DFT results

| Crystal | Symmetry | System | Theory | Result |
|---|---|---|---|---|
| V4MnCrAl2 | P-4m2 | 1 + 1 superlattice | vdW-DF-cx | N(E) within ~0.4 eV of EF 1.136 states/eV per atom |
| Ba2SrMgSe2S2 | Pm | 3 + 3 superlattice | HSE06 | E_form -1.97 eV/atom |